## a-In–Ga–Zn–O with cation ratio In:Ga:Zn = 3:1:2, O atom (bonded to 3 In and 1 Zn; 3.00 Å from the defect) at an O vacancy holding two H (charge +2; as one H on metal and a hydroxyl; the missing O was bonded to 4 In; nearest metals In at 2.1 Å, In at 2.3 Å, In at 2.3 Å, In at 2.6 Å and Ga at 3.5 Å)
LAK on r2SCAN geometries results
remark: such values missed their lab check; a learned potential made the glass; the sign means little, as η is near 1
¹⁷O quadrupole coupling C_Q (eQV_zz/h): 2.26 MHz